Computed values

InGaSeTe in P3m1, free-standing 2D crystal, 2 monolayers | LDA (remark: doubtful) | electron affinity 4.39 eV
zinc-blende GaP in F-43m, (110) surface, 7.8 Å film | HSE06@PBE | theoretical band gap 1.95 eV [experimental value: bulk GaP (F-43m): band gap = 2.2 eV]